Simulation summary

- bare GaAs(110), Br atom (bonded to Ga of the surface) of reacted HBr (split into Br (on Ga) and H (on As)), coverage 0.74 per nm²: r²SCAN on r²SCAN+rVV10 geometries (remark: other products may be lower) ground-state Bader charge of Br -0.58 e, q_Bader(Br) with the core hole (hole charge included) 0.08 e, change in adsorbate Bader electron population from the ground state to the core-hole state (overestimates electron transfer) 0.33
- adsorbate-free Co(0001), Br atom (bonded to 3 Co of the surface) of reacted HBr (split into Br (on Co) and H (on Co)), adsorbed at a surface density of 1.19 × 10¹⁴ per cm²: r²SCAN on r²SCAN+rVV10 geometries (remark: other products may be lower) ground-state Bader charge of Br -0.44 e, q_Bader(Br) with the core hole (hole charge included) 0.01 e, change in adsorbate Bader electron population from the ground state to the core-hole state (overestimates electron transfer) 0.55